Computed values

CuCl₂, nanosheet, -2.4% uniaxial strain in its plane, at right angles to a shortest lattice vector / r2SCAN / in-plane transverse strain 0.214 %
PbCsF₃ [R3c] / r2SCAN / heat of formation -2.73 eV atom⁻¹